DFT results

Task: estimate the r2SCAN result for Zr$_6$RuRh [I4/mmm, tetragonal].
Answer: density of states within about 0.2 eV of the Fermi level 0.927 states/eV per atom

Q: What does OFR2 give for PtCuPTe2 [Cmc21] (+2% biaxial strain in the (100) plane, other dimensions held)?
A: The density of states within about 0.2 eV of the Fermi level is 0.270 states/eV per atom.

Q: What does PBEsol give for CrPt6P [P4/mmm]?
A: The density of states within about 0.2 eV of the Fermi level is 1.154 states/eV per atom, the spin polarisation near the Fermi level is 37.73 % and the largest spin moment on one atom is 2.749 μB.

Q: What does optB88-vdW+SOC give for Mo$_2$TaV$_3$C$_4$ [P-3m1, trigonal]?
A: The density of states within about 0.2 eV of the Fermi level is 0.600 states/eV per atom.